Calculated properties

formula	case	method	remark	result
amorphous Si40C44H60 (SiC:H, [H] = 42 at.%)	reaction Si-Si + H2 → Si-H + H-Si of one molecule with one Si-Si bond, at one 2.29 Å bond picked for a low transition state, with the attacked Si bonded to 2 C and 2 Si, and the leaving Si to 1 H, 2 C and 1 Si at angles of 94°, 107° and 116° to the bond	PBE0-D3(BJ) on r²SCAN+rVV10 geometries	the same calculation in r2SCAN+rVV10 missed its lab check on reaction energies; the glass is a bond-switching model; other bonds change too	Δ_rE relative to the infinitely separated molecule and glass, negative if exoergic 0.10 eV
clean (110) surface of molybdenum	reaction FC6H4NH2 → C6H5FN* + H* (by N-H scission), surface cell area 1.12 nm²	optB88-vdW//r²SCAN+rVV10	not checked against measurements	reaction energy to the adsorbed products relative to the separated reactants (annealed surface) -3.21 eV
amorphous Al2O3 with 7.2 F per nm²	ligand transfer F* + Si(CH3)4 → CH3* + SiF(CH3)3, which hands CH3 to a top Al atom (originally bonded to 2 O and 2 F), 1.11 nm² cell	HSE06-D3(BJ)//r²SCAN+rVV10	not checked against measurements; one patch of a glass that a learned potential made; the product has a lower form; the surface is metastable, as it has a lower form	ΔE_rxn (separated reactants → separated products) 0.54 eV; desorption energy of the gaseous reaction product 0.72 eV
removal of the CH3NC(CH2)NCH3 ligand from adsorbed Ru(CH3NC(CH2)NCH3) on Ru(10-11) to form Ru* + CH3NC(CH2)NCH3*	-	r²SCAN+rVV10//rev-vdW-DF2	this method puts whole depositions too far uphill	reaction energy with each species adsorbed separately -0.16 eV
reaction Cu(iPr-amd)* → Cu* + iPr-amd* on Al-terminated θ-CuAl2(001)	iPr-amd: N,N'-diisopropylacetamidinate	r²SCAN+rVV10//rev-vdW-DF2	this method puts whole depositions too far uphill; the surface itself rearranges	reaction energy with each species adsorbed separately -0.16 eV
reaction AlCpI2* → AlCpI* + I* on Al/Sc-terminated Al3Sc(111)	-	rev-vdW-DF2	this method puts whole depositions too far uphill	reaction energy with each species adsorbed separately -0.12 eV
Ge(111) surface with all other surface sites capped by H	reaction CH3* + H* → CH4(g) (recombinative desorption) at two neighbouring top atoms (Ge-CH3 and Ge-H), 1.25 nm² supercell	r²SCAN+rVV10	not checked against measurements	energy of reaction to the separated products 1.31 eV; E_rxn, adsorbed final state, no desorption 1.14 eV; energy cost of desorbing the gaseous product from the surface 0.18 eV
amorphous Si2N2O with 1.7 NH2, 3.4 OH and 3.4 NH per nm²	reaction O-H* + PH3 → O-PH2* + H2, 1.18 nm² cell	HSE06-D3(BJ)//r²SCAN+rVV10	not checked against measurements; its edge-sharing tetrahedra may be unusually reactive; one patch of a glass that a learned potential made; the gaseous product is hardly bound there; the slab has a lower form	ΔE, separated reactants → adsorbed products 0.24 eV